First-principles data

Crystal & Symmetry & Functional & Result \\
\hline
Zn$_{2}$BiCsCl$_{8}$ & R-3, rhombohedral & r2SCAN+rVV10 & main component V$_{zz}$ of the EFG tensor at Cs 3.68 ×10²¹ V/m²; asymmetry parameter η of the Cs EFG tensor 0.00; absolute value of eQV_zz/h at the cesium nucleus 0.305 MHz; highest zero-field quadrupole resonance frequency of the Cs nuclei 0.065 MHz; main component V$_{zz}$ of the EFG tensor at Bi -0.46 ×10²¹ V/m²; asymmetry parameter η of the Bi EFG tensor 0.00 \\
Sc$_{3}$SeI$_{4}$Br$_{3}$ & P3m1, trigonal & r2SCAN+rVV10 & main component V$_{zz}$ of the EFG tensor at Br -15.4 ×10²¹ V/m²; asymmetry parameter η of the Br EFG tensor 0.18; absolute value of eQV_zz/h at the bromine nucleus 115 MHz; highest zero-field quadrupole resonance frequency of the Br nuclei 57.6 MHz \\
Au$_{2}$PdSrGe & Imm2, orthorhombic & r2SCAN & main component V$_{zz}$ of the EFG tensor at Sr 0.82 ×10²¹ V/m²; asymmetry parameter η of the Sr EFG tensor 0.42; absolute value of eQV_zz/h at the strontium nucleus 6.01 MHz; highest zero-field quadrupole resonance frequency of the Sr nuclei 0.988 MHz; main component V$_{zz}$ of the EFG tensor at Pd -6.02 ×10²¹ V/m²; asymmetry parameter η of the Pd EFG tensor 0.33 \\
SnGaInLa & Pmmm, orthorhombic & r2SCAN & main component V$_{zz}$ of the EFG tensor at Sn 17.4 ×10²¹ V/m²; asymmetry parameter η of the Sn EFG tensor 0.05 \\
Cu$_{2}$Pd$_{3}$Sr & P6/mmm, hexagonal & r2SCAN & main component V$_{zz}$ of the EFG tensor at Sr 3.65 ×10²¹ V/m²; asymmetry parameter η of the Sr EFG tensor 0.00; absolute value of eQV_zz/h at the strontium nucleus 26.9 MHz; highest zero-field quadrupole resonance frequency of the Sr nuclei 4.48 MHz; main component V$_{zz}$ of the EFG tensor at Pd -8.65 ×10²¹ V/m²; asymmetry parameter η of the Pd EFG tensor 0.55 \\
HfZrSbP & P63mc & r2SCAN & main component V$_{zz}$ of the EFG tensor at Hf -5.32 ×10²¹ V/m²; asymmetry parameter η of the Hf EFG tensor 0.00; absolute value of eQV_zz/h at the hafnium nucleus 433 MHz; highest zero-field quadrupole resonance frequency of the Hf nuclei 92.9 MHz; main component V$_{zz}$ of the EFG tensor at Zr -1.74 ×10²¹ V/m²; asymmetry parameter η of the Zr EFG tensor 0.00 \\
YCuSnTe3 & P21/m & r2SCAN+rVV10 & main component V$_{zz}$ of the EFG tensor at Sn -4.31 ×10²¹ V/m²; asymmetry parameter η of the Sn EFG tensor 0.82 \\
Rh4Sn3Sb & Pm & r2SCAN & main component V$_{zz}$ of the EFG tensor at Sb 8.14 ×10²¹ V/m²; asymmetry parameter η of the Sb EFG tensor 0.90; absolute value of eQV_zz/h at the antimony nucleus 107 MHz; highest zero-field quadrupole resonance frequency of the Sb nuclei 28.8 MHz \\
ScRh3Zn2 & P-3m1 & r2SCAN & main component V$_{zz}$ of the EFG tensor at Sc -0.10 ×10²¹ V/m²; asymmetry parameter η of the Sc EFG tensor 0.00; absolute value of eQV_zz/h at the scandium nucleus 0.526 MHz; highest zero-field quadrupole resonance frequency of the Sc nuclei 0.113 MHz \\
InAu$_{3}$Sr$_{2}$Ge$_{4}$ & P-4m2, tetragonal & r2SCAN & main component V$_{zz}$ of the EFG tensor at Sr 3.06 ×10²¹ V/m²; asymmetry parameter η of the Sr EFG tensor 0.26; absolute value of eQV_zz/h at the strontium nucleus 22.6 MHz; highest zero-field quadrupole resonance frequency of the Sr nuclei 3.74 MHz; main component V$_{zz}$ of the EFG tensor at In -8.47 ×10²¹ V/m²; asymmetry parameter η of the In EFG tensor 0.00 \\
ordered Ba$_{0.5}$Ca$_{1.5}$Si$_{5}$O$_{3}$N$_{6}$ & P1, triclinic & r2SCAN & main component V$_{zz}$ of the EFG tensor at Ba 7.73 ×10²¹ V/m²; asymmetry parameter η of the Ba EFG tensor 0.20; absolute value of eQV_zz/h at the barium nucleus 44.1 MHz; highest zero-field quadrupole resonance frequency of the Ba nuclei 22.2 MHz \\
La5PdSn2 & Pbam & r2SCAN & main component V$_{zz}$ of the EFG tensor at Pd 6.34 ×10²¹ V/m²; asymmetry parameter η of the Pd EFG tensor 0.81; absolute value of eQV_zz/h at the palladium nucleus 101 MHz; highest zero-field quadrupole resonance frequency of the Pd nuclei 27.6 MHz; main component V$_{zz}$ of the EFG tensor at Sn -5.14 ×10²¹ V/m²; asymmetry parameter η of the Sn EFG tensor 0.82 \\
Ca6Pt2O & P21/c & r2SCAN & main component V$_{zz}$ of the EFG tensor at O 1.59 ×10²¹ V/m²; asymmetry parameter η of the O EFG tensor 0.66; absolute value of eQV_zz/h at the oxygen nucleus 0.984 MHz; highest zero-field quadrupole resonance frequency of the O nuclei 0.275 MHz \\
In$_{7}$ZnSr$_{2}$ & P-4m2, tetragonal & r2SCAN & main component V$_{zz}$ of the EFG tensor at Sr 1.89 ×10²¹ V/m²; asymmetry parameter η of the Sr EFG tensor 0.41; absolute value of eQV_zz/h at the strontium nucleus 13.9 MHz; highest zero-field quadrupole resonance frequency of the Sr nuclei 2.28 MHz; main component V$_{zz}$ of the EFG tensor at Zn -3.67 ×10²¹ V/m²; asymmetry parameter η of the Zn EFG tensor 0.00 \\
Zr4Pd7Ga6 & Im-3m & r2SCAN & main component V$_{zz}$ of the EFG tensor at Zr 13.9 ×10²¹ V/m²; asymmetry parameter η of the Zr EFG tensor 0.00; absolute value of eQV_zz/h at the zirconium nucleus 59.3 MHz; highest zero-field quadrupole resonance frequency of the Zr nuclei 17.8 MHz; main component V$_{zz}$ of the EFG tensor at Ga 2.21 ×10²¹ V/m²; asymmetry parameter η of the Ga EFG tensor 0.00 \\
MgNiB4 & Cmmm & r2SCAN & main component V$_{zz}$ of the EFG tensor at Mg -0.07 ×10²¹ V/m²; asymmetry parameter η of the Mg EFG tensor 0.53; absolute value of eQV_zz/h at the magnesium nucleus 0.322 MHz; highest zero-field quadrupole resonance frequency of the Mg nuclei 0.092 MHz; main component V$_{zz}$ of the EFG tensor at Ni 4.80 ×10²¹ V/m²; asymmetry parameter η of the Ni EFG tensor 0.34 \\
NiCo & Pnma, orthorhombic & r2SCAN & main component V$_{zz}$ of the EFG tensor at Co 0.46 ×10²¹ V/m²; asymmetry parameter η of the Co EFG tensor 0.67; absolute value of eQV_zz/h at the cobalt nucleus 4.69 MHz; highest zero-field quadrupole resonance frequency of the Co nuclei 0.957 MHz; main component V$_{zz}$ of the EFG tensor at Ni 0.20 ×10²¹ V/m²; asymmetry parameter η of the Ni EFG tensor 0.39 \\
AgCuMgF6 & C2/c & r2SCAN+U & main component V$_{zz}$ of the EFG tensor at Mg 0.61 ×10²¹ V/m²; asymmetry parameter η of the Mg EFG tensor 0.79; absolute value of eQV_zz/h at the magnesium nucleus 2.92 MHz; highest zero-field quadrupole resonance frequency of the Mg nuclei 0.798 MHz \\
Y3Pd4Si4 & Immm & r2SCAN & main component V$_{zz}$ of the EFG tensor at Pd -4.84 ×10²¹ V/m²; asymmetry parameter η of the Pd EFG tensor 0.14; absolute value of eQV_zz/h at the palladium nucleus 77.3 MHz; highest zero-field quadrupole resonance frequency of the Pd nuclei 23.1 MHz \\
SrScPt2Cu & I-4m2 & r2SCAN & main component V$_{zz}$ of the EFG tensor at Sr 5.53 ×10²¹ V/m²; asymmetry parameter η of the Sr EFG tensor 0.00; absolute value of eQV_zz/h at the strontium nucleus 40.8 MHz; highest zero-field quadrupole resonance frequency of the Sr nuclei 6.80 MHz; main component V$_{zz}$ of the EFG tensor at Sc 2.01 ×10²¹ V/m²; asymmetry parameter η of the Sc EFG tensor 0.00 \\
Ca2RhPd & P4/mmm & r2SCAN & main component V$_{zz}$ of the EFG tensor at Pd 3.60 ×10²¹ V/m²; asymmetry parameter η of the Pd EFG tensor 0.00; absolute value of eQV_zz/h at the palladium nucleus 57.5 MHz; highest zero-field quadrupole resonance frequency of the Pd nuclei 17.3 MHz \\
Ti2NbC & R-3m & r2SCAN & main component V$_{zz}$ of the EFG tensor at Ti -0.31 ×10²¹ V/m²; asymmetry parameter η of the Ti EFG tensor 0.00; absolute value of eQV_zz/h at the titanium nucleus 1.82 MHz; highest zero-field quadrupole resonance frequency of the Ti nuclei 0.391 MHz; main component V$_{zz}$ of the EFG tensor at Nb 1.99 ×10²¹ V/m²; asymmetry parameter η of the Nb EFG tensor 0.00 \\
MnAl2Sb2(PO4)6 & R-3 & r2SCAN+U & main component V$_{zz}$ of the EFG tensor at P -3.21 ×10²¹ V/m²; asymmetry parameter η of the P EFG tensor 0.64 \\
Rb3SiF7 & P4/mbm & r2SCAN & main component V$_{zz}$ of the EFG tensor at Si -0.27 ×10²¹ V/m²; asymmetry parameter η of the Si EFG tensor 0.76 \\